{"formula": "pristine p(2×2)-reconstructed Si(100) with buckled dimers", "case": "surface Si atom (bonded to 3 Si, and to N of the adsorbate; 0.2 Å below the adsorbate-free surface's top heavy atom) beside reacted SiH3(NMe2) (split into SiH3 (on Si) and C2H6N (on Si)), θ = 0.85 nm⁻²", "xc": "PBEsol ΔSCF on r2SCAN+rVV10 geometries", "remark": "its lab check passed, but had no case like this; other products may be lower", "binding energy E_b of the silicon 2p3/2 level with respect to the vacuum level of the surface without adsorbates (calibrated to one measured line) [eV]": 104.90, "silicon 2p3/2 core-electron binding energy shift (ΔCEBE) from the same level in the substrate [eV]": 0.56}
{"formula": "(101) surface of α-cristobalite SiO2 bearing 2.4 trimethylsiloxy and 2.4 OH groups per square nanometer", "case": "Si atom (in C3H9Si; bonded to 3 C, and to O of the surface) of the adsorbed product of the step O-H* + SiMe3(NMe2) → O-SiMe3* + HNMe2, θ = 0.61 nm⁻²", "xc": "HSE06 ΔSCF on r2SCAN+rVV10 geometries", "remark": "its lab check passed, but had no case like this; one of several forms of this termination; the product may have lower forms", "binding energy E_b of the silicon 2p3/2 level with respect to the vacuum level of the surface without adsorbates (calibrated to one measured line) [eV]": 105.69, "silicon 2p3/2 core-electron binding energy shift (ΔCEBE) from the same level in the substrate [eV]": -2.18}